Calculated properties

## YLaAl2O6 [P-3m1]
MACE-MPA-0 (machine-learned potential) results
G_H: 35.49 GPa
E_VRH: 98.60 GPa
elastic tensor component C11: 149.7 GPa
elastic tensor component C12: 137.6 GPa
elastic tensor component C13: 133.7 GPa
elastic tensor component C33: 268.8 GPa

## O5SnW [Pm], -3.6% uniaxial deformation along [001]
PBE results
remark: doubtful
hole effective mass m_h* harmonically averaged over directions: 2.086 m₀